Computed values

Crystal & Symmetry & Case & Theory & Remark & Substitution energy [eV] \\
\hline
Rb3FeO3 & C2/m & point defect Co_Fe, 1 out of 6 & r²SCAN+rVV10 & doubtful: it includes the strain energy of another functional's geometry & 1.14 \\
TaSi2 & P3_112 & point defect Re_Si, 1 out of 18 & r²SCAN & - & 2.28 \\
AgCu & P4mm & point defect Li_Ag (site 2 of 5), 1 out of 20 & r²SCAN & - & -0.39 \\
W3S4Te2 & Cm & point defect Mo_W (next to 5 S and 1 Te), 1 out of 9 & r²SCAN+D3(BJ)-ATM & - & -0.33 \\
Mg2PbMnO6 & R3 & Li substituting for Mg (site 1 of 2), 1 in 8 & AM05 & doubtful: it includes the strain energy of another functional's geometry & 2.86 \\
Sc3PtAu2In3 & P31m & point defect Mg_In, 1 out of 9 & PET-OMat-S (machine-learned potential) & - & 0.06 \\
KVCl6 & F-43m & point defect Mo_V, 1 out of 4 & MACE-MPA-0 (machine-learned potential) & - & 0.82 \\
CrPd9Ag2 & P4/mmm & point defect Fe_Cr, 1 out of 4 & BEEF-vdW & not the ground state; doubtful: it includes the strain energy of another functional's geometry & -0.07 \\
L12 Ni3Si & - & point defect Pt_Si, 1 out of 8 & vdW-DF3-opt2 & doubtful: it includes the strain energy of another functional's geometry & 2.47 \\
Lu2SiO5 & P21/c & Ga substituting for Si, 1 in 4 & WC & doubtful: it includes the strain energy of another functional's geometry & 5.24 \\
Ba3Pd7Ag2 & C2/m & point defect Zn_Ag, 1 out of 6 & GGA-PBEsol & - & -0.65 \\
1T-TaS2 & P-3m1 & point defect Hf_Ta, 1 out of 9 & rVV10 & - & -1.42 \\
Zr2RuGa8 & P4/mmm & Sn substituting for Ga (site 2 of 3), 1 in 32 & r²SCAN & - & 0.79 \\
ordered W0.75Mo0.25S0.5Te1.5 & Pmm2 & point defect Nb_W (site 3 of 3), 1 out of 6 & PET-MAD-S 1.6 (machine-learned potential) & doubtful: it includes the strain energy of another functional's geometry & -1.41 \\
Zn3Mo2O9 & P2_1/m & point defect Ag_Mo (site 2 of 2), 1 out of 4 & GGA-PBEsol & - & 13.01 \\
CaTi2O4 & Cmcm & point defect Bi_Ca, 1 out of 6 & MS0 & doubtful: it includes the strain energy of another functional's geometry & 7.06 \\
open-framework Si (Si24) & - & point defect Rh_Si (site 3 of 3), 1 out of 36 & MACE-MPA-0 (machine-learned potential) & - & -0.01 \\
NbS3-I & P-1 & V substituting for Nb (site 1 of 2), 1 in 8 & LDA & doubtful: it includes the strain energy of another functional's geometry & 0.74 \\
beta-GaSe & - & point defect C_Se, 1 out of 16 & r²SCAN+D3(BJ) & - & 4.28 \\
Ca4Ir & I4_1/amd & point defect Ni_Ir, 1 out of 6 & MACE-MPA-0 (machine-learned potential) & - & 1.01 \\
ordered Ga0.5Al0.5As0.75Sb0.25 & P3m1 & point defect Si_Al (site 2 of 2), 1 out of 8 & r²SCAN & - & 1.98 \\
stannite Cu2HgSiTe4 & I-42m & point defect Mo_Si, 1 out of 5 & HSE & - & 1.29 \\
Fe5Al2Si & Fmmm & point defect Ge_Al, 1 out of 8 & GGA-PBEsol & - & 0.57 \\
NbW5Mo2 & I4/mmm & point defect Ti_Nb, 1 out of 4 & r²SCAN+rVV10 & - & -0.28 \\